double perovskite Ba₂MgO₆W by HSE06 => E_f -2.79 eV per atom
KSc₂SrZn₈ [No. 191] by r2SCAN+rVV10 => E_f -0.26 eV per atom
AlInO₈P₂ [No. 12] by r²SCAN => E_f -2.54 eV per atom
Pb4Bi5Te5 [Imm2] by r2SCAN+rVV10 => E_f -0.26 eV per atom
La₂PbSb₂SeTe₂ [No. 129] by PBEsol => E_f -1.11 eV per atom
Li₆MgTe₄ [No. 227] by r2SCAN+rVV10 => E_f -1.06 eV per atom
BiIn₃Rh₆S₄ [No. 10] by HSE06 => E_f -0.70 eV per atom
LiMoO₆Ta [No. 113] by HSE06 => E_f -2.40 eV per atom
Cs₂SiTe₃ [No. 84] by r2SCAN+rVV10 => E_f -0.81 eV per atom
MgO₂Zn [No. 141] by HSE06 => E_f -2.11 eV per atom
B₂CsInN₂ [No. 5] by r2SCAN+rVV10 => E_f -0.97 eV per atom
scheelite O₄PSc by r²SCAN => E_f -3.06 eV per atom
HfGe2MoTe3O2F16 [C2] by r2SCAN+rVV10 => E_f -2.54 eV per atom
Al₂O₇Si₂ [No. 41] by r²SCAN => E_f -3.10 eV per atom; vs measured: Al2O7Si2 (metakaolinite): formation enthalpy -3.1481 eV/atom (298 K)
CaIn₂O₄ [No. 227] by r²SCAN => E_f -2.25 eV per atom
AcRuO3 [Pnma] by r2SCAN+U => E_f -2.40 eV per atom
calcium bromapatite (BrCa₅O₁₂P₃) by HSE06 => E_f -2.97 eV per atom
CN₃Zr₄ [No. 166] by r²SCAN => E_f -1.73 eV per atom
AlAs₂In [No. 33] by r2SCAN+rVV10 => E_f -0.48 eV per atom
K2Ca9Ni6Ru18P24 [Cmm2] by r²SCAN => E_f -0.91 eV per atom
IrScTe [No. 216] by r²SCAN => E_f -1.02 eV per atom
Ta3O7Br [Cmcm] by r²SCAN => E_f -2.85 eV per atom
Ga₅La₃O₁₄Si [No. 143] by r²SCAN => E_f -2.81 eV per atom
V2MoO8 [Pmn21] by r2SCAN+U => E_f -2.10 eV per atom
Al₃In₂N₈SbZn₂ [No. 1] by r2SCAN+rVV10 => E_f -0.65 eV per atom
BaLa4Si3 [I4/mcm] by r²SCAN => E_f -0.59 eV per atom
C₂HfO₆ [No. 14] by r²SCAN => E_f -2.17 eV per atom
PbCu6O8 [Fm-3m] by r2SCAN+U => E_f -0.84 eV per atom
Cl₂GeMgSe [No. 156] by r²SCAN => E_f -1.36 eV per atom
Ni₃O₈ [No. 148] by r²SCAN => E_f -0.56 eV per atom
TiZnSb [P4/nmm] by r²SCAN => E_f -0.41 eV per atom
PdSr [No. 221] by r²SCAN => E_f -0.54 eV per atom